Computed values

When the reaction HfCpCl3 → HfCl3* + C5H5* (HfCpCl3 = trichloro(cyclopentadienyl)hafnium) on bare Cu(111) (0.88 nm² cell, gas at 10 Pa) is calculated with transition-state theory on r2SCAN+rVV10 (remark: this method missed its lab check on sticking probabilities; the product can fall back, so it assumes a further step that takes 1 s; with estimated vibrations), the log10(net TOF / s⁻¹) at 150 °C, without competing reactions is -2.0, the log10(net TOF / s⁻¹) at 250 °C, without competing reactions is -4.2, the log10(net TOF / s⁻¹) at 350 °C, without competing reactions is -5.7 and the log10(net TOF / s⁻¹) at 450 °C, without competing reactions is -6.8.
When the reaction MoO2Cl2 → MoO2Cl* + Cl* at a full inhibitor layer of aniline (bound by aniline → C6H6N* + ½ H2; 1.9 per nm²) on pristine Ru(0001) (surface cell area 1.57 nm², p = 10 Pa) is calculated with transition-state theory on rev-vdW-DF2//r2SCAN+rVV10 (remark: not checked against measurements; an upper limit; with estimated vibrations), the log10(net TOF / s⁻¹) at 250 °C, without competing reactions is 4.2, the log10(net TOF / s⁻¹) at 400 °C, without competing reactions is 4.2 and the log10(net TOF / s⁻¹) at 550 °C, without competing reactions is 4.1.
We ran transition-state theory on r2SCAN+rVV10 on the reaction O-[C3H9Si]* + MoO2Cl2 → O-MoOCl2(O[C3H9Si])* at a full inhibitor layer of (diethylamino)trimethylsilane (bound by SiMe3(NEt2) + H* → SiC3H9* + C4H11N; 2.8 per nm²) on a-SiO2 with an OH site density of 4.1 sites/nm² (surface cell area 1.45 nm², p = 10 Pa) (remark: not checked against measurements; one patch of a glass that a learned potential made; the product can fall back, so it assumes a further step that takes 1 s; the slab has a lower form; with estimated vibrations) and found that its log10(net TOF / s⁻¹) at 250 °C, without competing reactions is -12.0, its log10(net TOF / s⁻¹) at 400 °C, without competing reactions is -12.6 and its log10(net TOF / s⁻¹) at 550 °C, without competing reactions is -12.9.
We ran transition-state theory on optB88-vdW//r2SCAN+rVV10 on the reaction OH* + BuPO3H2 → O2P(OH)Bu* + H2O (BuPO3H2 = butylphosphonic acid) on amorphous WO3 with 4.1 OH per nm² (a model of tungsten's native oxide) (1.46 nm² cell, gas at 10 Pa) (remark: r2SCAN+rVV10 missed its lab check on sticking probabilities; an upper limit; from a constrained structure, not a true saddle; one patch of a glass that a learned potential made; with estimated vibrations) and found that its log10(net TOF / s⁻¹) at 150 °C, without competing reactions is -0.8, its log10(net TOF / s⁻¹) at 250 °C, without competing reactions is 1.6, its log10(net TOF / s⁻¹) at 350 °C, without competing reactions is 1.7 and its log10(net TOF / s⁻¹) at 450 °C, without competing reactions is 1.0.
When the reaction RuO4 → RuO4* (in which the surface's Si-N bond parts) at a full inhibitor layer of HCOOH (bound by HCOOH + NH2* → CHO2* + NH3; 4.3 per nm²) on a-Si3N4 surface bearing 4.3 NH2 groups and 4.3 NH groups per nm² (surface cell area 1.16 nm², p = 10 Pa) is calculated with transition-state theory on r2SCAN+rVV10 (remark: not checked against measurements; from a constrained structure, not a true saddle; its edge-sharing tetrahedra may be unusually reactive; one patch of a glass that a learned potential made; other bonds change too; the final products' energy is unknown; the slab has a lower form; with estimated vibrations), the log10(net TOF / s⁻¹) at 150 °C, without competing reactions is -35.8, the log10(net TOF / s⁻¹) at 250 °C, without competing reactions is -28.8 and the log10(net TOF / s⁻¹) at 350 °C, without competing reactions is -24.0.
When the reaction Ru(PhEt)(Et-chd) → Ru(PhEt)* + Et-chd* (Ru(PhEt)(Et-chd) = (1-ethyl-1,4-cyclohexadiene)(ethylbenzene)ruthenium) at a full inhibitor layer of pyridine (bound by pyridine → C5H4N* + ½ H2; 4.5 per nm²) on pristine (100) surface of TiN (surface cell area 1.78 nm², p = 10 Pa) is calculated with transition-state theory on optB88-vdW//r2SCAN+rVV10 (remark: not checked against measurements; a structure isn't fully relaxed; a surface atom is drawn up, over an unknown barrier; from a constrained structure, not a true saddle; its electronic state is in doubt; the final products' energy is unknown; with estimated vibrations), the log10(net TOF / s⁻¹) at 150 °C, without competing reactions is -75.3, the log10(net TOF / s⁻¹) at 250 °C, without competing reactions is -61.2 and the log10(net TOF / s⁻¹) at 350 °C, without competing reactions is -51.5.
We ran transition-state theory on optB88-vdW//r2SCAN+rVV10 on the reaction HfCl4 → HfCl3* + Cl* at a full inhibitor layer of (dimethylamino)trimethylsilane (bound by SiMe3(NMe2) → SiC5H14N* + ½ H2; 2.0 per nm²), less one molecule per cell, on pristine Mo(110) (surface cell area 1.54 nm², p = 10 Pa) (remark: not checked against measurements; the product can fall back, so it assumes a further step that takes 1 s; with estimated vibrations) and found that its log10(net TOF / s⁻¹) at 150 °C, without competing reactions is -0.7, its log10(net TOF / s⁻¹) at 250 °C, without competing reactions is -0.6 and its log10(net TOF / s⁻¹) at 350 °C, without competing reactions is -0.5.
We ran transition-state theory on r2SCAN+rVV10 on the reaction [C2H3O2]* + MoOCl4 → Cl* + [C2H3O2]MoOCl3* at a full inhibitor layer of acetic acid (bound by AcOH + OH* → C2H3O2* + H2O; 5.4 per nm²), less one molecule per cell, on a-Al2O3 with an OH site density of 7.2 sites/nm² (surface cell area 1.11 nm², p = 10 Pa) (remark: not checked against measurements; one patch of a glass that a learned potential made; the product can fall back, so it assumes a further step that takes 1 s; the reference layer relaxed to a lower form; the slab has a lower form; with estimated vibrations) and found that its log10(net TOF / s⁻¹) at 250 °C, without competing reactions is -13.2, its log10(net TOF / s⁻¹) at 400 °C, without competing reactions is -13.1 and its log10(net TOF / s⁻¹) at 550 °C, without competing reactions is -13.0.
When the reaction Al(iBu)3 → Al(iBu)2* + iBu* (Al(iBu)3 = triisobutylaluminium) on bare W(110) (1.48 nm² cell, gas at 10 Pa) is calculated with transition-state theory on r2SCAN+rVV10 (remark: this method missed its lab check on sticking probabilities), the log10(net TOF / s⁻¹) at 150 °C, without competing reactions is 4.3, the log10(net TOF / s⁻¹) at 250 °C, without competing reactions is 4.2, the log10(net TOF / s⁻¹) at 350 °C, without competing reactions is 4.2 and the log10(net TOF / s⁻¹) at 450 °C, without competing reactions is 4.1.
When the reaction AcOH → C2H4O2* (in which the surface's Si-Si bond parts; AcOH = acetic acid) on Si(100)-(2×1):H with one H per dimer atom (surface cell area 1.18 nm², p = 10 Pa) is calculated with transition-state theory on rev-vdW-DF2//r2SCAN+rVV10 (remark: this method missed its lab check on sticking probabilities; with estimated vibrations), the log10(net TOF / s⁻¹) at 150 °C, without competing reactions is -14.6, the log10(net TOF / s⁻¹) at 250 °C, without competing reactions is -11.8, the log10(net TOF / s⁻¹) at 350 °C, without competing reactions is -9.8 and the log10(net TOF / s⁻¹) at 450 °C, without competing reactions is -9.2.
When the reaction O-[C4H12NSi]* + Hf(MeCp)2Me(OMe) → O-Hf(MeCp)2(OMe)* + [C4H12NSi]Me (Hf(MeCp)2Me(OMe) = methoxo(methyl)bis(methylcyclopentadienyl)hafnium) at a full inhibitor layer of bis(dimethylamino)dimethylsilane (bound by SiMe2(NMe2)2 + H* → SiC4H12N* + C2H7N; 1.7 per nm²), less one molecule per cell, on a-HfO2 with an OH site density of 6.7 sites/nm² (surface cell area 1.19 nm², p = 10 Pa) is calculated with transition-state theory on optB88-vdW//r2SCAN+rVV10 (remark: not checked against measurements; an unconfirmed saddle; one patch of a glass that a learned potential made; other bonds change too; with estimated vibrations), the log10(net TOF / s⁻¹) at 150 °C, without competing reactions is -26.4, the log10(net TOF / s⁻¹) at 250 °C, without competing reactions is -19.6 and the log10(net TOF / s⁻¹) at 350 °C, without competing reactions is -16.6.
We ran transition-state theory on r2SCAN+rVV10 on the reaction O-H* + HfCl4 → O-HfCl3* + HCl at a full inhibitor layer of butylphosphonic acid (bound by BuPO3H2 + OH* → PC4H10O3* + H2O; 4.5 per nm²), less one molecule per cell, on hydroxylated monoclinic ZrO2(-111), with 4.5 bridging OH per nm² (1.33 nm² cell, gas at 10 Pa) (remark: not checked against measurements; from a constrained structure, not a true saddle; other bonds change too; the reference layer relaxed to a lower form; the separated products may be too high; the true top may be higher; with estimated vibrations) and found that its log10(net TOF / s⁻¹) at 150 °C, without competing reactions is -3.0, its log10(net TOF / s⁻¹) at 250 °C, without competing reactions is -2.5 and its log10(net TOF / s⁻¹) at 350 °C, without competing reactions is -2.1.